Computed values

BaCaGa$_{3}$ (Cmcm, No. 63); DFT-r2SCAN; color coordinate L* 72; CIE a* 5; colour coordinate b* 5; CIELAB chroma C* 7
Pt$_{2}$PdAl (P4/mbm, No. 127); DFT-r2SCAN; color coordinate L* 80; CIE a* -1; colour coordinate b* 2; CIELAB chroma C* 2
Ca$_{4}$NTe$_{2}$ (I4/mmm, No. 139); r2SCAN+rVV10; color coordinate L* 41; CIE a* -1; colour coordinate b* -17; CIELAB chroma C* 17
Pd$_{5}$Zn$_{2}$As (Pbam, No. 55); DFT-r2SCAN; color coordinate L* 81; CIE a* -2; colour coordinate b* 6; CIELAB chroma C* 6
Pd$_{5}$AgBi (P4/mmm, No. 123); DFT-r2SCAN; color coordinate L* 82; CIE a* 1; colour coordinate b* 3; CIELAB chroma C* 3
NdCo₂B₂ (P2₁/c); DFT-r2SCAN; color coordinate L* 78; CIE a* -1; colour coordinate b* 8; CIELAB chroma C* 8
LaScPd4 (Cmcm); DFT-r2SCAN; color coordinate L* 78; CIE a* -2; colour coordinate b* -1; CIELAB chroma C* 2
La$_{2}$AgZn$_{3}$Al$_{4}$ (P-4m2, No. 115); DFT-r2SCAN; color coordinate L* 80; CIE a* 0.00; colour coordinate b* 1; CIELAB chroma C* 1
Y$_{12}$Ni$_{6}$P (Im-3, No. 204); DFT-r2SCAN; color coordinate L* 75; CIE a* 1; colour coordinate b* -3; CIELAB chroma C* 3
ScZrPSe (R3m, No. 160); DFT-r2SCAN; color coordinate L* 65; CIE a* 7; colour coordinate b* 1; CIELAB chroma C* 7
Sr2PdAg3Zn4 (P-4m2); DFT-r2SCAN; color coordinate L* 90; CIE a* 1; colour coordinate b* 5; CIELAB chroma C* 6
LaY2As3 (P-3m1); r2SCAN+rVV10; color coordinate L* 65; CIE a* 2; colour coordinate b* 0.00; CIELAB chroma C* 2